DFT results

Crystal & Case & Functional & Minimum lead-to-chlorine bond distance [Å] & Maximum Pb–Cl bond length [Å] & Bond length R(Pb–OH) [Å] \\
\hline
[PbCl₂(OH)]⁻ anion in water & trigonal pyramidal, singlet & B3LYP-D4/C-PCM with no outer waters & 2.717 & 2.731 & 2.250 \\